formula; system; method; remark; thermodynamically stable charge state for all Fermi levels in the gap of amorphous In₂O₃ [e]
O vacancy in the vicinity of the a-In₂O₃/a-HfO₂ interface; 1.6 Å deep in the a-In₂O₃ layer measured from interface 2, bonded to 4 In; HISS; "one site in one model; shallow levels aren't counted; a nearby site is lower; a lower state of another sort isn't counted; a lower structure may be missing"; 2